Simulation summary

crystal; space group; system; theory; remark; ΔEf [eV/atom]
BiSbTe; Pnma, orthorhombic; -; vdW-DF2; -; -0.06
Co₇Sn₃; C2/m, monoclinic; -; MACE-MPA-0 (machine-learned potential); -; 0.11
CaCoF₅; C2/m, monoclinic; -; DFT-PBEsol; -; -2.66
Ni5GaP; P4/mmm; -; r2SCAN+rVV10; -; -0.46
TaZr₂C; Cmmm, orthorhombic; -; DFT (LDA); doubtful: it includes the strain energy of another functional's geometry; -0.31
CrCu3; Pmmn; -; TM; "not the ground state; doubtful: it includes the strain energy of another functional's geometry"; 0.24
Rb2BaZn2S4; P-1; P-1 order with 25% unlike pairs; DFT (r2SCAN); -; -1.37
La₂PdAuAg₄; P1, triclinic; ordered, space group P1, 33% unlike pairs; hybrid DFT (HSE06); doubtful: it includes the strain energy of another functional's geometry; -0.42
Sr3HfTiO7; I4mm; -; WC; doubtful: it includes the strain energy of another functional's geometry; -3.48
Rh₇Ag; Fm3̄m, cubic; -; BEEF-vdW; -; 0.14
Ag₃Sn₄; P3̄m1, trigonal; -; DFT-PBEsol; -; 0.04
YScPt₂; P4/mmm, tetragonal; -; AM05; doubtful: it includes the strain energy of another functional's geometry; -1.15